formula	space group	case	theory	result
Al4 Cu1 Ru1	I422	-	DFT (r2SCAN)	ρλ along the c-axis 17.48 10⁻¹⁶ Ω m²
LaAlGe	I41md	+3.6% biaxial strain in the (001) plane, other dimensions held	DFT (r2SCAN)	ρλ along the c-axis 83.20 10⁻¹⁶ Ω m²; strain energy 26.94 meV atom⁻¹; mean in-plane stress σ_∥ (positive = tensile) 4.532 GPa